Formula & Space group & Theory & Average distance from the Pb site to its 2 nearest neighbors [Å] \\
\hline
SrPb$_2$ & P2$_1$/m, monoclinic & PBEsol & 3.068 \\